{"formula": "formation of CHOH* and O* from HCOOH* on the Ru(0001) slab with Cp preadsorbed at a surface density of 1.3 nm⁻²", "case": "A = 1.59 nm²", "xc": "harmonic transition-state theory on optB88-vdW//rev-vdW-DF2", "remark": "the same calculation in rev-vdW-DF2 missed its lab check on clean surfaces' barriers; an adsorbed state may be short-lived", "log10(k_rev/s⁻¹) at 300 °C, per site at unit coverages": 1.3}
{"formula": "TiN", "sg": "Fm-3m", "case": "Be migration by the vacancy mechanism, on Ti's site, paired with a vacancy of Ti", "xc": "PBEsol on r2SCAN geometries", "remark": "the same calculation in r2SCAN missed its lab check", "activation energy of diffusion at a fixed vacancy concentration [eV]": 3.07}
{"formula": "O vacancy near the interface of orthorhombic HfO2(100) on amorphous SiO2", "case": "4.5 Å on the HfO2 (orthorhombic) side of interface 1, site bonded to 3 hafnium atoms", "xc": "TASK", "remark": "one site in one model; shallow levels aren't counted; a nearby site is lower; a lower state of another sort isn't counted", "lowest-energy charge state with the Fermi level at the valence-band maximum of orthorhombic HfO2 [e]": 2, "favoured charge state with the Fermi level at the conduction band edge of orthorhombic HfO2 [e]": -2}
{"formula": "the aqueous cleavage of the Si-C bond of SiF3-CH2OH (a cluster model of a low-k film, as made or after a plasma) by acid hydrolysis with H3O⁺", "case": "3 further explicit waters, etchant at 1 mol/L, associative path", "xc": "DLPNO-CCSD(T)/CBS//B3LYP-D4 plus ωB97M-V/SMD solvation", "remark": "this method missed its lab check; probably too high, as the hydronium must stay beside the bond", "ΔG‡(25 °C, largest rise from reactants or any earlier minimum) [kJ/mol]": 183.3, "log10(k_Eyring/s⁻¹) per bond at 25 °C with 1 mol/L etchant": -19.3}
{"formula": "α-cristobalite SiO2(101) with 4.9 single silanols per nm²", "case": "reaction O-H* + SnI4 → O-SnI3* + HI (first ligand exchange), 1.63 nm² cell", "xc": "r2SCAN+rVV10", "remark": "this method missed its lab check on barriers", "activation energy from the adsorbed state [eV]": 1.14, "transition-state energy relative to the separated reactants [eV]": 0.44, "back-reaction barrier from the surface-bound products [eV]": 0.37, "overall barrier height including desorption, max(Ej − Ei) over all states i and later states j [eV]": 1.15}
{"formula": "Pt monomer on Ag(110)", "xc": "transition-state theory on RPBE with r2SCAN+rVV10's prefactor", "remark": "the same calculation in r2SCAN+rVV10 missed its lab check on barriers; the adatom is metastable, as it's lower once it enters or rearranges the surface; the prefactor is assumed, and may be tenfold off", "exchange rate per path with a surface atom at 25 °C [s⁻¹]": 1.9e+08, "exchange rate per path with a surface atom at 100 °C [s⁻¹]": 1.2e+09, "exchange rate per path with a surface atom at 250 °C [s⁻¹]": 1e+10, "exchange rate per path with a surface atom at 400 °C [s⁻¹]": 3.3e+10}
{"formula": "HfZrO4 (HZO)", "sg": "#7", "case": "complex formed by aluminum substituting for zirconium and tungsten substituting for hafnium, polar orthorhombic phase, Hf and Zr in alternate (001) planes, charge -1, spin 1, about C1 symmetry, nucleus: O with 1 W at 2.05 Å, 1 Al at 2.08 Å, 1 Zr at 2.11 Å and 1 Hf at 2.24 Å, 2.05 Å from the atom with the most spin", "xc": "DD-PBE0 on HSE06 geometries", "isotropic part of the ¹⁷O hyperfine tensor [MHz]": 1.02, "electron–nuclear dipolar coupling constant T for ¹⁷O (A∥ = A_iso + 2T) [MHz]": 2.53, "oxygen-17 quadrupole coupling constant (QCC) [MHz]": -2.45, "atomic spin population (Voronoi partitioning) [electrons]": 0.059}
{"formula": "amorphous InGaZnO4 surface with 6.9 OH groups per nm²", "case": "band of the antisymmetric Zn-O stretch of O bonded to Al and two Zn (mixed with the skeletal bend at Al bonded to two Cl and two O; one mode per cell) at the reacting site before the step O-H* + O-AlCl2* → (O)2AlCl* + HCl (earlier: AlCl3 monomer binds at O-H and loses Cl as HCl), simulation cell of 1.2 nm²", "xc": "r2SCAN+rVV10", "remark": "not checked against measurements; one small patch, and a learned potential made the glass; other bonds also changed, which the equation doesn't show", "infrared intensity per cell for polarization perpendicular to the surface [km/mol]": 0.8}
{"formula": "rutile (titania)", "case": "cobalt substituting for titanium, charge +2, spin 3/2, about Cs symmetry, nucleus: Co with 6 O at 1.81 to 1.91 Å, part of the defect, 1.83 Å from the atom with the most spin", "xc": "PBEsol on HSE06 geometries", "remark": "transition-metal guests' couplings missed their lab check; a lower, rearranged state exists; the orbital term is left out, and may be large", "isotropic hyperfine coupling constant of ⁵⁹Co [MHz]": -66.6, "axial hyperfine interaction constant b for Co-59 (A∥ = a + 2b) [MHz]": -19.9}
{"formula": "rutile-type TiO2 with 2 substitutional La on the Ti sublattice and 2 interstitial Li per 8-formula-unit cell", "case": "most stable of the configurations considered, sp. gr. P1, a ≤ b (ideal rutile axes), single domain at 0 K, cell fixed at its stress-free shape and volume", "xc": "LDA", "remark": "the same calculation in r2SCAN+rVV10 missed its lab check; the rutile cell is partly reconstructed; another form of the cell is lower in this method; undoped rutile TiO2 comes out much too soft", "lowest principal value of the static dielectric constant κ": 14.6, "middle principal value of the diagonalised static permittivity tensor": 19.1, "largest principal component of the total (electronic + ionic) static dielectric tensor": 27.5}
{"formula": "cubic Y2O3", "sg": "Ia-3", "case": "Ca on Y's site next to Si on Y's site, in its lowest form at each charge", "xc": "HSE06", "remark": "its two charges lie on unlike sites or axes; not checked against measurements", "trap level Et − Ev (+/0) [eV]": 1.06, "rate of change with pressure of ET − EV for the (+1/0) level [meV/GPa]": -10, "pressure dependence of the (+1/0) level depth below EC, d(EC − ET)/dP [meV/GPa]": 39}
{"formula": "In-Ga-Zn oxide (amorphous, 2:3:1 metal atomic ratio)", "case": "O atom (bonded to 3 Ga; 3.32 Å from the defect) at an O vacancy holding one H (charge -1; as H on metal; the missing O was bonded to 1 In, 2 Ga and 1 Zn; nearest metals Zn at 1.6 Å, Ga at 2.0 Å, Ga at 2.1 Å, In at 2.5 Å and Ga at 2.9 Å)", "xc": "r2SCAN", "remark": "such values missed their lab check; a learned potential made the glass; it may ionize in a larger cell; metals trap two of the electrons, and in HSE06 such forms are almost never as stable as charge +1", "oxygen-17 quadrupolar coupling C_Q [MHz]": 5.29, "asymmetry parameter η of the electric field gradient tensor": 0.47}
{"formula": "GaN(10-10), clean surface", "case": "band of the rock of CH3 bonded to Si (the highest in wavenumber of 3 such; 3 modes per cell) at the reacting site after the step SiMe3(NMe2) → SiMe3* + NMe2*, simulation cell of 1.0 nm²", "xc": "rev-vdW-DF2", "remark": "not checked against measurements; the product may have lower forms", "infrared intensity per cell for polarization perpendicular to the surface [km/mol]": 44}
{"formula": "zinc-blende aluminium phosphide", "case": "bismuth substituting for aluminum", "xc": "DD-RSH-CAM", "remark": "spin-orbit coupling matters here, and is left out", "trap level Et − Ev (2+/+) [eV]": 0.90, "trap depth Ec − Et (2+/+) [eV]": 1.59, "trap level Et − Ev (+/0) [eV]": 1.49, "trap depth Ec − Et (+/0) [eV]": 1.00}
{"formula": "Bi1 Sb1 Te3", "sg": "#10", "case": "platinum substituting for bismuth, ordered alloy", "xc": "DD-RSH-CAM", "remark": "an unsure finite-size correction; a charge may not be stable; this method missed its lab check on levels", "ZPL of the conduction-band-to-defect transition (initial charge state 0) [eV]": 0.25, "dFC (electron capture, initial charge state 0) [eV]": 0.23, "classical barrier for nonradiative electron capture in the 0 charge state [eV]": 0.00}
{"formula": "aqueous-phase [MgBr(H2O)5]+", "case": "six-coordinate octahedral, total spin 0", "xc": "B3LYP-D4/C-PCM with no outer waters", "bond length d(Mg-Br) [Å]": 2.629, "d_min(Mg–OH2) [Å]": 2.095, "longest Mg–OH2 bond length [Å]": 2.105}
{"formula": "monoclinic zirconium dioxide", "sg": "#14", "case": "complex formed by tantalum substituting for zirconium and a missing oxygen atom, q = -1, 4-fold coordinated O site, host O–Zr bond lengths 2.15–2.27 Å", "xc": "r2SCAN", "remark": "the vacancy's electrons may be shared out unevenly", "Bader atomic charge at a single O site (distance to defect centre: 2.0 Å) [e]": -1.29, "Bader atomic charge at a single O site (distance to defect centre: 2.2 Å) [e]": -1.35, "Bader atomic charge at a single O site (distance to defect centre: 2.3 Å) [e]": -1.36, "Bader atomic charge at a single Zr site (distance to defect centre: 2.5 Å) [e]": 2.33, "Bader atomic charge at a single Zr site (distance to defect centre: 2.6 Å) [e]": 2.37, "Bader atomic charge at a single O site (distance to defect centre: 2.6 Å) [e]": -1.28}
{"formula": "the aqueous conversion of [La(C2H7O7P2)(H2O)7]²⁺ (capped square antiprismatic, singlet, ligand bound by 2 phosphoryl O, protonated at alcohol O and phosphoryl O ×3) to [La(C2H7O7P2)(H2O)8]²⁺ (capped square antiprismatic, singlet, ligand bound by 1 phosphoryl O, protonated at alcohol O and phosphoryl O ×3)", "case": "balanced by liquid water; ligand, in any protonation state: 1-hydroxyethane-1,1-diphosphonate", "xc": "r2SCAN-D4/SMD//B3LYP-D4 with no outer waters", "remark": "not checked against measurements", "standard Gibbs energy change (ΔG°, 25 °C) [kJ/mol]": 16.5}
{"formula": "amorphous Al2O3 on amorphous InGaZnO4", "case": "Al atom (bonded to 3 O at 1.78 to 1.79 Å and 2 F at 1.88 to 1.92 Å; bonded to the added F; 3.6 Å into the amorphous Al2O3 from the interface) at an O vacancy with added 2 F (charge 0; 2.3 Å into the amorphous Al2O3 from the interface) in a stack", "xc": "HSE06 ΔSCF", "remark": "atoms' shifts narrowly missed their lab check; one small model of the interface; the frozen core made Al's shifts 12% off in test molecules", "Al 2p core-level shift relative to the same atom in the defect-free structure [eV]": 1.04}
{"formula": "bare (10-10)-oriented β-Si3N4 surface", "case": "surface Si atom (bonded to 3 N; 0.1 Å below the adsorbate-free surface's top heavy atom) beside intact adsorbed O3, θ = 0.76 nm⁻²", "xc": "r2SCAN+rVV10", "remark": "a bond of the surface opens", "shortest Si–N bond length [Å]": 1.64, "longest Si–N bond [Å]": 1.68}
{"formula": "indium zinc oxide (amorphous, 1 In per 1 Zn)", "case": "In atom (bonded to 6 O at 2.12 to 2.55 Å), defect-free, melt-quenched sample 5", "xc": "LAK on r2SCAN geometries", "remark": "such values missed their lab check, which had only other elements; a learned potential made the glass", "nuclear quadrupole interaction constant C_Q(¹¹⁵In) [MHz]": 98}
{"formula": "ZrS2 (zirconium(IV) sulfide)", "sg": "#164", "case": "1T polytype, shear on the (0001) plane along [2-1-10], all other stress components relaxed", "xc": "r2SCAN+rVV10", "remark": "the indices depend on the axes' setting, which may be turned 180° about c from the usual one", "strain energy at 9.6% shear strain [meV/atom]": 4.8, "strain energy at 10.5% shear strain [meV/atom]": 5.4, "strain energy at 14% shear strain [meV/atom]": 7.5}
{"formula": "a CuInP2S6-type monolayer of CuGaP2S6", "case": "relaxed from a polar start, dipole pointing up", "xc": "r2SCAN+rVV10", "remark": "not checked against measurements; another form is lower than the polar one", "thickness between the outermost atomic planes [Å]": 3.25, "2D polarization Pz (+z upward, normal to the layers) [pC/m]": 4.18, "ΔV (vacuum above minus vacuum below) [V]": 0.472}
{"formula": "alpha-titanium", "case": "vacancy-assisted diffusion of substitutional nickel on titanium sites, path: the lowest for long-range travel within one plane", "xc": "PBEsol", "migration energy barrier [eV]": 0.81}